DFT results

Pb2ThS4 (I-42d), (112) surface; r2SCAN; γ_surf: 0.38 J/m2
SnSi₂O₆ (111̄) (C2/c, No. 15); r2SCAN; γ_surf: 1.13 J/m2
DyRhZn₂ (210) (Fm3̄m, No. 225); PBEsol (remark: perhaps lowered by a distortion); γ_surf: 1.02 J/m2
SrCaHgSn (112) (P4/nmm, No. 129); r2SCAN; γ_surf: 0.64 J/m2
Ca₆BiS₂ClF₁₀ (100) (I4mm, No. 107); r²SCAN+rVV10; γ_surf: 0.79 J/m2
Ag₃Au₃Ge₁₀P₁₂ (101̄0) (R3m, No. 160); r²SCAN+rVV10; γ_surf: 0.78 J/m2
Sn₃SbTe₂ (103) (Immm, No. 71); r²SCAN+rVV10; γ_surf: 0.39 J/m2
K₃CuO₃ (111) (P4₂/mnm, No. 136); r²SCAN+U; γ_surf: 0.43 J/m2